solid Os(tfac)2(CO)2, molecular crystal, space group P-1, 2 formula units per primitive cell, hypothetical packing copied from the Ru analogue, an ordered model of a disordered crystal by PBE0-D4//rev-vdW-DF2 (remark: the same calculation in rev-vdW-DF2 missed its lab check on differences between like compounds) → ΔH_sub(298 K) 94.6 kJ mol⁻¹
a-GeS2, reaction Ge-S + NH3 → Ge-NH2 + H-S of one molecule with one Ge-S bond, at the TS for cleavage of one typical Ge–S bond (length 2.22 Å, Ge–S–Ge angle 100°, Ge center bound to 4 S, departing S to 2 Ge) by r2SCAN+rVV10 (remark: a learned potential made the glass; other bonds change too; the highest of 2 saddles) → Bader effective charge of the Ge being attacked 1.51 e, atoms-in-molecules (AIM) net charge of the leaving sulfur -0.83 e, Bader charge of the molecule-derived N -1.34 e, net Bader charge on the transferring H 0.50 e